Calculated properties

1. a-InGaZnO<sub>4</sub> (low density, 5.24 g/cc), Zn atom (neighbours O at 1.91, 2.00 and 2.14 Å; H at 1.81 Å; nearest metal Ga at 2.83 Å; 1.81 Å from the defect) at an O vacancy holding one H (charge +1; as H on metal; the missing O was bonded to 1 In, 1 Ga and 1 Zn; nearest metals Zn at 1.9 Å, In at 2.2 Å, Zn at 2.7 Å, Ga at 2.9 Å and In at 3.2 Å): LAK on r2SCAN geometries (remark: such values missed their lab check; a learned potential made the glass) ⁶⁷Zn quadrupolar coupling constant C_Q -22.1 MHz, EFG asymmetry parameter η 0.76
2. Ru(0001), with a quarter layer of O in hcp hollows (2×2), C atom (in C7H9; bonded to 3 H and C) of the adsorbed product of the step Ru(EtCp)2 → Ru(EtCp)* + EtCp*, coverage 0.99 per nm²: PBEsol ΔSCF on r2SCAN+rVV10 geometries (remark: its lab check passed, but had no case like this; the product may have lower forms; the hole is probably overscreened in this small cell) C 1s XPS peak position on a Fermi-referenced binding-energy scale calibrated with one measured line 285.22 eV
3. Co (P6<sub>3</sub>/mmc, no. 194), Ru_Co at the prismatic ⟨a⟩ edge dislocation, b = 1/3⟨11-20⟩, line direction [0001], slip plane (1-100), one defect per 8.2 Å of dislocation line: r2SCAN on RPBE geometries (remark: this method missed its lab check in other metals; this method wrongly puts fcc cobalt below hcp) segregation energy to the dislocation, sign chosen so that positive means attraction 0.59 eV
4. monoclinic ZrO2(010) between TiN(001) electrodes with 5.5 more O per nm², O atom (bonded to 5 Ti at 2.08 to 2.33 Å; 0.1 Å from the defect's centre; in the electrode's outer plane) at an N vacancy (in the electrode's outer plane) in a stack: r²SCAN (remark: one small model of the interface; includes a wider rearrangement of the stack; atoms move off their sites) q<sub>Bader</sub>(O) in the ground state -1.38 e
5. defect complex of an oxygen vacancy and an added fluorine atom near the a-HfO<sub>2</sub>/a-In<sub>3</sub>GaZn<sub>2</sub>O<sub>8</sub> heterointerface, distance from interface 1 into the amorphous In<sub>3</sub>GaZn<sub>2</sub>O<sub>8</sub>: 0.5 Å: HISS (remark: one site in one model; not checked against measurements) fluorine binding energy (positive when bound, relative to the free atom) for a charge-conserving reaction at q = +1 6.45 eV, fluorine binding energy (positive when bound, relative to the free atom) for E<sub>F</sub> at the bottom of the conduction band of amorphous In<sub>3</sub>GaZn<sub>2</sub>O<sub>8</sub> 4.93 eV
6. GaN (0001) face covered with adsorbed hydrogen, reaction NH3(g) + H* → NH2* + H2(g) (exchange with a surface group; the molecule's H atom bonds to the surface group's H atom, and the rest of the molecule stays on the surface) at a surface Ga atom, 0.75 ML H coverage, 1.05 nm² surface cell: ωB97M-V//r2SCAN+rVV10 (remark: not checked against measurements) energy barrier measured from the adsorbed state 1.77 eV, relative energy of the transition state (zero = separated reactants) -0.25 eV, reverse activation barrier measured from the adsorbed final state 0.40 eV
7. gaseous Zn(C9H16NO2)2 (C9H16NO2 has SMILES COCCCN=C(C)C=C(C)[O-]), from the crystal with space group P2/c, 2 formula units per primitive cell: rev-vdW-DF2 magnitude of the molecular dipole 0.95 D, mean Zn-O bond length 1.963 angstrom, mean Zn-N bond length 1.974 angstrom
8. F_i in a-In-Ga-Zn-O (In:Ga:Zn = 5:1:6), fluoride site in the -1 state, F–cation distances 2.20 Å (Zn), 2.21 Å (In), 2.26 Å (In), E<sub>F</sub> at the CB edge, vs. ½F<sub>2</sub>: HSE06 (relaxed in HSE06) (remark: a learned potential made the glass; not checked against measurements; one site in one model; includes a lasting rearrangement of the glass) defect formation energy, q = -1 -2.86 eV
9. fluorinated monoclinic HfO<sub>2</sub>(-111) surface at a F coverage of 18.3 nm⁻², ligand transfer F* + AlCl(CH3)2 → Cl* + AlF(CH3)2, which hands Cl to a top Hf atom (originally bonded to 5 F and 3 O; already with 1 Cl in place of as many F), 1.31 nm^2 surface supercell: r2SCAN+rVV10 (remark: the ligand ends on another atom; the starting surface has a lower form; the surface is metastable, as it has a lower form) change in zero-point energy from the separated reactants to the separated products -0.01 eV
10. amorphous SiO2 with 4.1 OH per nm², C atom (in C2H6Si; bonded to 3 H and Si; one of 2 alike) of the adsorbed product of the step O-H* + O-SiMe2(NMe2)* → (O)2SiMe2* + HNMe2 (earlier: SiMe2(NMe2)2 binds at O-H and loses NMe2 as HNMe2), coverage 0.69 per nm²: r2SCAN+rVV10 (remark: one small patch, and a learned potential made the glass; the surface is metastable, as it has a lower form; the product may have lower forms) interatomic distance between bonded C and H atoms 1.09 angstrom, interatomic distance between bonded C and Si atoms 1.85 angstrom, height h above the top non-H atom of the adsorbate-free slab 1.9 angstrom
11. the reaction CF3C(O)2CHC(O)CF2O* → CF2C(O)CHC(CF3)(O)O* + O* on Cu(111): RPBE//rev-vdW-DF2 transition-state energy relative to the adsorbed reactant 1.50 eV
12. HfZrO<sub>4</sub> (P2<sub>1</sub>, no. 4), As<sub>i</sub> center, ordered compound, μ<sub>i</sub> set to the pure elements: HSE06 (remark: a lower state may be missing; an unsure finite-size correction; not checked against measurements) formation energy (charge +5, Fermi level at VBM) -6.76 eV
13. LaZn<sub>4</sub> (Cmcm, no. 63), r²SCAN meta-GGA geometry, axes labelled b, a, c from longest to shortest: PBEsol + Boltzmann transport with a constant mean free path (remark: the same calculation in r2SCAN missed its lab check) ordinary Hall coefficient R<sub>0</sub> at 295 K in a weak field parallel to a (negative for electron-like carriers) 1.61 ×10⁻¹⁰ m³/C, normal Hall coefficient at 295 K (low field along b, negative for n-type conduction) -1.08 ×10⁻¹⁰ m³/C, low-field ordinary Hall coefficient R<sub>H</sub> at 295 K for B ∥ c -3.83 ×10⁻¹⁰ m³/C, ordinary Hall coefficient R<sub>0</sub> in the weak-field limit at 295 K, averaged over directions (negative for electron-like carriers) -1.10 ×10⁻¹⁰ m³/C
14. reaction Co(EtCp)* → Co(cyclo[C(CHCH3)CHCHCHCH])* + H* on Si-terminated CoSi2(111): rev-vdW-DF2 (remark: this method puts whole depositions too far uphill) ΔE<sub>r</sub> (each adsorbed species calculated separately) 0.11 eV
15. H⁻ formation from gaseous SiH<sub>2</sub>ClI by electron-induced ion-pair dissociation, leaving SiHClI⁺: PBE0-D3(BJ)//ωB97X-D3(BJ) (remark: not checked against measurements) 0 K thermochemical threshold energy 10.64 eV
16. amorphous In-Zn oxide (In:Zn = 1:5), Zn atom (bonded to 5 O; 3.48 Å from the defect) at an O vacancy (charge +2; the missing O was bonded to 2 In and 2 Zn; nearest metals In at 1.8 Å, Zn at 2.2 Å, Zn at 2.5 Å, In at 2.9 Å and Zn at 3.2 Å): LAK on r2SCAN geometries (remark: such values missed their lab check; a learned potential made the glass) ⁶⁷Zn quadrupolar coupling constant C_Q -22.0 MHz
17. 4H-SiC, Au<sub>i</sub> center, at the global minimum of its migration energy profile: HSE06 (remark: a rival form or path lies close; not checked against measurements) V<sub>rel</sub> (q = +1, E<sub>F</sub> = VBM) 20.9 Å^3, relaxation volume for q = +1, E<sub>F</sub> at the CBM 21.2 Å^3
18. Nb (Im-3m), jump of one solute Mo atom into a neighboring Nb vacancy, 2.86 Å jump with fractional vector 0.5, 0.5, 0.5: r²SCAN (remark: not checked against measurements) migration energy E<sub>m</sub> 0.96 eV
19. Re(0001) with 3.8 Br per nm² on its terrace, etch step *ReBr + *Br → ReBr2(g) (the Re is an adatom, and takes Br from the terrace), 1.05 nm² cell: transition-state theory on RPBE//r2SCAN+rVV10 (remark: not checked against measurements; a higher saddle may lie on the way; the products lie above the transition state) log10 k for crossing the barrier at 25 °C (k in s⁻¹) 6.0, log10 k for crossing the barrier at 250 °C (k in s⁻¹) 8.8, log10 k for crossing the barrier at 600 °C (k in s⁻¹) 10.3
20. α-Al<sub>2</sub>O<sub>3</sub> (R-3c, no. 167), Mn<sub>i</sub> center: DD-RSH-CAM (remark: a lower state may be missing; less sure for a partly filled d or f shell; the host's gap may be too wide; this method missed its lab check) (+1/-1) CTL above the VBM 8.82 eV, (+1/-1) CTL below the CBM 1.16 eV, (-1/-2) CTL above the VBM 9.19 eV, (-1/-2) CTL below the CBM 0.79 eV
21. gas-phase dissociative ionization e⁻ + AlMe2(OEt) → AlMe2⁺ + OEt + 2 e⁻: ωB97M-V//ωB97X-D3(BJ) (remark: not checked against measurements; a structure keeps a stray imaginary mode) 0 K thermochemical threshold energy 11.01 eV
22. amorphous In-Ga-Zn-O (In:Ga:Zn = 10:1:1), In atom (bonded to 5 O at 2.04 to 2.38 Å), sample 4, generated by quenching, no defect introduced: LAK on r2SCAN geometries (remark: such values missed their lab check, which had only other elements; a learned potential made the glass) ¹¹⁵In nuclear quadrupole coupling constant (C_Q) -307 MHz
23. amorphous ternary oxide containing indium and gallium in a mole ratio of 3 to 1, Ga atom (bonded to 4 O; 3.65 Å from the defect) at interstitial H (charge -1; as H on metal; nearest metals In at 1.8 Å, In at 2.0 Å, Ga at 2.4 Å, In at 2.9 Å and In at 3.5 Å): HSE06 on r2SCAN geometries (remark: such values missed their lab check; a learned potential made the glass; usually not the lowest form at this charge; includes a lasting rearrangement of the glass) ⁷¹Ga quadrupole coupling C_Q (eQV_zz/h) 22.5 MHz
24. gas-phase ion-pair formation e⁻ + PCl2(OtBu) → PCl(OtBu)⁺ + Cl⁻ + e⁻: B2GP-PLYP-D3(BJ)//ωB97X-D3(BJ) (remark: not checked against measurements) 0 K thermochemical threshold energy 6.92 eV